Computed values

We ran r²SCAN on amorphous W50Si20N30 (spin-unpolarized, bonds defined by d ≤ r_cov(A) + r_cov(B) + 0.45 Å) (remark: a learned potential made the glass) and found that its average coordination number of N by Si is 0.43, its average coordination number of N by W is 4.01, its average coordination number of Si by N is 0.65, its mean number of like neighbours per Si atom is 0.73, its average coordination number of Si by W is 6.41 and its average coordination number of W by N is 2.41.